{"compound": "cubic ordered Hg0.25Cd0.75Te", "space_group": "P-43m", "method": "r2SCAN+rVV10", "one-dimensional r.m.s. amplitude of vibration of mercury atoms at 298 K [angstrom]": 0.187, "one-dimensional r.m.s. amplitude of vibration of cadmium atoms at 298 K [angstrom]": 0.161, "one-dimensional r.m.s. amplitude of vibration of tellurium atoms at 298 K [angstrom]": 0.139}
{"compound": "AgMgRhF6", "space_group": "P-31c", "system": "at 300 K", "method": "DFT-r2SCAN", "cubic anharmonic force as a percentage of the harmonic force at classical thermal displacements": 19, "four-phonon percentage of the total scattering rate of heat-carrying phonons": 13, "percentage of κ_lat carried by phonon coherences": 12}
{"compound": "orthorhombic Ba2ScAlSe5", "space_group": "Cmc2_1", "method": "r2SCAN+rVV10 and r2SCAN", "stiffness coefficient c11 [GPa]": 93.9, "stiffness coefficient c12 [GPa]": 25.5, "stiffness coefficient c13 [GPa]": 31.9, "stiffness coefficient c22 [GPa]": 56.4, "stiffness coefficient c23 [GPa]": 33.9, "stiffness coefficient c33 [GPa]": 60.3}
{"compound": "tetragonal KSn2Br5", "space_group": "I4/mcm", "method": "r2SCAN and r2SCAN+rVV10", "optical dielectric constant": 4.79, "RI": 2.19, "birefringence magnitude": 0.292, "optical reflectivity at photon energies below Eg": 0.139, "αe [Å³ per formula unit]": 32.8, "highest polar LO phonon frequency [cm⁻¹]": 187}
{"compound": "rhombohedral Sn4P3", "space_group": "R-3m", "method": "PBEsol+SOC", "Drude plasma frequency in the a direction [eV]": 5.5, "c-axis plasma frequency [eV]": 3.7}
{"compound": "anosovite-type Ta3N5", "method": "DFT-r2SCAN", "wavenumber of the most intense Raman band [cm⁻¹]": 127, "area % of the strongest Raman peak": 33, "Raman efficiency (strongest line) [×10⁻⁹ per cm per sr]": 5000, "Raman efficiency summed over all modes [×10⁻⁹ per cm per sr]": 15000, "directionally averaged high-frequency permittivity": 9.44}
{"compound": "antiperovskite Ba3SnO", "space_group": "Pm-3m", "system": "mobile electrons", "method": "HSE06+SOC", "(PF/τ)_max (300 K) [×10¹⁰ W/(m K² s)]": 7.1, "(PF/τ)_max (600 K) [×10¹⁰ W/(m K² s)]": 19, "(PF/τ)_max (900 K) [×10¹⁰ W/(m K² s)]": 37}
{"compound": "C54 TiGe2", "method": "DFT-r2SCAN", "elastic compliance S11 at 0 K [1/TPa]": 4.74, "elastic compliance S22 at 0 K [1/TPa]": 4.26, "elastic compliance S33 at 0 K [1/TPa]": 3.48, "elastic compliance S12 at 0 K [1/TPa]": -0.25, "elastic compliance S13 at 0 K [1/TPa]": -1.23, "elastic compliance S23 at 0 K [1/TPa]": -0.46}